Computed values

- BaInO2I (Cmcm): PBEsol volume per atom 25.2 Å^3/atom
- Al3PAs2 (Imm2, No. 44), -1% strain applied along the [100] axis: PET-OMat-S (machine-learned potential) strain energy per atom 0.725 meV per atom, uniaxial stress (+ tensile, − compressive) -1.075 GPa
- ScBAs2 (Amm2, No. 38): r²SCAN (remark: doubtful: it includes the strain energy of another functional's geometry) ΔE_f -0.30 eV/atom
- CuMnTe2 (R-3m, No. 166): SevenNet-0 (machine-learned potential) ΔE_f -0.06 eV/atom
- zirconium ditelluride (P-3m1, No. 164), (0001)-plane biaxial strain: +2.25%: r2SCAN+rVV10 wavenumber of the lowest-lying optical phonon at the Brillouin zone centre (negative if imaginary) 103.3 cm-1
- ruthenium aluminide (P213, No. 198): PET-OMat-S (machine-learned potential) ΔE_f -0.46 eV/atom; vs measured: RuAl (Pm-3m): formation enthalpy -120 kJ/mol
- ZnBC (P-6m2): PBE ΔE_f 0.27 eV/atom
- Mo2SSe3, sheet: PBEsol average nearest-neighbor distance ⟨d_NN⟩ 2.453 Å, thickness between the outermost atoms 3.381 Å, lattice parameter along the a axis 3.236 Å, lattice parameter b 5.600 Å, average distance from the Mo site to the atoms in its nearest-neighbour shell 2.669 Å